Calculated properties

Task: estimate the r2SCAN result for BaTeF<sub>6</sub> in Fdd2, no. 43.
Answer: largest linear electro-optic coefficient 2.54 pm/V, largest EO figure of merit n³r 9.44 pm/V and maximum electro-optic figure of merit n³r/ε (ε along the field) 1.23 pm/V

Task: estimate the r2SCAN+U result for iron scandium tin oxide (FeSc<sub>2</sub>SnO<sub>6</sub>) in P1, no. 1 (T = 300 K).
Answer: lattice thermal conductivity along the a axis 8.9 W/m-K, b-axis lattice thermal conductivity 8.8 W/m-K and phonon thermal conductivity parallel to c 8.4 W/m-K

Q: What does HSE06 + SOC give for hole transport in Dion–Jacobson RbSr<sub>2</sub>Nb<sub>3</sub>O<sub>10</sub>?
A: The S at carrier concentration 1e+18 cm⁻³ and T = 600 K is 807 μV K⁻¹, the S at carrier concentration 1e+19 cm⁻³ and T = 600 K is 608 μV K⁻¹, the S at carrier concentration 1e+20 cm⁻³ and T = 600 K is 410 μV K⁻¹ and the S at carrier concentration 1e+21 cm⁻³ and T = 600 K is 208 μV K⁻¹.

Q: What does r2SCAN give for Cu<sub>2</sub>InAlSe<sub>2</sub>S<sub>2</sub> in C2, no. 5?
A: The highest LO frequency of the IR-active modes is 432 1/cm.

Task: estimate the r2SCAN and r2SCAN+rVV10 result for potassium gold selenide (KAuSe) in Cmcm, no. 63.
Answer: high-frequency dielectric constant ε<sub>∞</sub> 4.86, ε<sub>ionic</sub> 3.09, refractive index n 2.20, birefringence δ 0.524, reflectance in the transparent region below the gap 0.141 and electronic contribution to the polarizability 11.5 Å³ per formula unit

Q: What does r2SCAN give for CaGeF in R-3m (at 600 K)?
A: The phonon frequency at 50% of cumulative κ<sub>lat</sub> (grain size 100 nm) is 75 1/cm and the phonon frequency at 90% of cumulative κ<sub>lat</sub> (grain size 100 nm) is 158 1/cm.

Q: What does r2SCAN + SOC give for electrons in RbSbS2 in P-1?
A: The S at carrier concentration 1e+18 cm⁻³ and T = 600 K is -692 μV K⁻¹, the S at carrier concentration 1e+19 cm⁻³ and T = 600 K is -494 μV K⁻¹, the S at carrier concentration 1e+20 cm⁻³ and T = 600 K is -297 μV K⁻¹ and the S at carrier concentration 1e+21 cm⁻³ and T = 600 K is -111 μV K⁻¹.

Q: What does HSE06 + SOC give for hole transport in beta-zinc pyrophosphate?
A: The maximum power factor per unit relaxation time (PF/τ) at 300 K is 6.5 ×10¹⁰ W/(m K² s), the maximum power factor per unit relaxation time (PF/τ) at 600 K is 16 ×10¹⁰ W/(m K² s) and the maximum power factor per unit relaxation time (PF/τ) at 900 K is 24 ×10¹⁰ W/(m K² s).